r2SCAN gives Ca₅Pd₆Sn₆ in Im3̄m, cubic a states at the Fermi level of 0.33 per eV per atom.
HSE06 gives Sr₃TeO₄Br₂ in Amm2, orthorhombic a calculated least direct gap of 5.00 eV, a calculated band gap with spin-orbit coupling of 4.57 eV and a calculated least direct gap with spin-orbit coupling of 4.99 eV.
r2SCAN gives Pd₈Al₂Si in C2/m, monoclinic a permittivity at 633 nm (ε1) of -4.9 and a permittivity at 633 nm (ε2) of 20.
r2SCAN gives NbNi₆Al in P4/mmm, tetragonal a colour CIELAB (L*) of 83, a colour CIELAB (a*) of 4, a colour CIELAB (b*) of 1 and a colour CIELAB (C*) of 4.
r2SCAN gives Y₃Ni₂Sn₇ in Cmmm, orthorhombic a reflectance (450 nm) of 58 %, a reflectance (550 nm) of 56 %, a reflectance (633 nm) of 59 % and a reflectance (650 nm) of 60 %.
r2SCAN gives Na₂Ca₃US₆ in C2/m, monoclinic an electron mass (at 7° from c) of 3.3 m_e, an electron mass (along b) of 14 m_e and an electron mass (at 7° from the normal to the bc plane) of 43 m_e.
r2SCAN predicts that Ba₃Ca₄Au₄ in Immm, orthorhombic has a mean Bader basin volume (Ba) of 31.3 Å³, a mean Bader basin volume (Ca) of 18.6 Å³ and a mean Bader basin volume (Au) of 49.0 Å³.
r2SCAN gives TlV₅S₈ in Cm, monoclinic a mean Bader charge (Tl) of 0.71 e, a mean Bader charge (V) of 1.51 e and a mean Bader charge (S) of -1.03 e.
r2SCAN+U gives AgV₂(PO₄)(P₂O₇) in C2/c, monoclinic an effective density of valence states at 300 K of 1.5e+20 per cm³, a distance to the next valence band of its spin of 0.04 eV and a distance to the valence top of the other spin of 1.03 eV.
r2SCAN gives Sr₄Mg₃In in P4/mmm, tetragonal an electrons per atom (filled shells, In 5s) of 1.7, a band centre from the Fermi level (filled shells, In 5s) of -5.05 eV, an electrons per atom (filled shells, In 5p) of 3.0 and a band centre from the Fermi level (filled shells, In 5p) of -1.09 eV.
r2SCAN+rVV10 shifted to the HSE06 gap predicts that GeN₂I₂ in C2/m, monoclinic has a refractive index at long wavelengths of 2.36, an electronic permittivity of 5.58, a refractive index at 589 nm of 2.58, a birefringence at long wavelengths of 0.193, a birefringence at 589 nm of 0.282 and a Abbe number of 7.7.
r2SCAN predicts that Sc₃Am(BO₃)₄ in C2, monoclinic has a site moments (Am) of 5.50 μB.